Simulation summary

With DFT-PBEsol, we obtain for Mg2HgZnTe4 [P3m1] a calculated bandgap energy of 0.52 eV. With PET-OMat-S (machine-learned potential), we obtain for IrCo4 [I4/m] a shear modulus (VRH average) of 96.51 GPa, an isotropic Young's modulus in the Voigt–Reuss–Hill (VRH) scheme of 234.0 GPa, an elastic stiffness constant C11 of 243.1 GPa, an elastic stiffness constant C12 of 71.76 GPa, an elastic stiffness constant C13 of 96.62 GPa and an elastic stiffness constant C33 of 204.6 GPa. With DFT-r2SCAN, we obtain for Nb4ReMo [Cmmm] (at 3 GPa) a mean atomic volume of 16.7 A^3/atom. With DFT-PBEsol, we obtain for Sr3MgO [Pm-3m] a lowest zone-center optical phonon frequency (negative if imaginary) of 88.59 cm⁻¹.